compound	functional	remark	energy barrier measured from the isolated adsorbed reactants [eV]
MoO(CH3)Cl2* + H* → MoOCl2* + CH4* on Mo(110)	optB88-vdW//rev-vdW-DF2	the same calculation in rev-vdW-DF2 missed its lab check; a bond is so stretched that an adsorbate may be little more than its pieces; a lower path, on which other bonds change too, may exist; the barrier may be far too high, as the path may not begin at the reactant's lowest pose; further bonds break past the saddle	1.60